Formula, System, Theory, Remark, Estimated outward kinetic energy of the ejected BrAl after a recoil of 5.424 eV [eV], Estimated outward kinetic energy of the ejected BrAl after a recoil of 5.726 eV [eV]
Br-modified Al(110) (17.8 Br nm⁻² added to the bare surface), "recoil ejection of Br from the surface, kick along the outward normal to the Br atom, which has 1 Br-Al bond to the surface and is outermost, 0.90 nm² cell at 0 K", r²SCAN molecular dynamics, not checked against measurements, 0.56, 0.61